Calculated properties

rev-vdW-DF2 gives NH3 on EtCp-precovered Mo(110) (2.3 EtCp/nm²) (supercell area of 1.75 nm²) a shortest N-Mo distance (adsorbate N, surface Mo) of 2.29 Å and a d(N–H) in the adsorbate of 1.02 Å.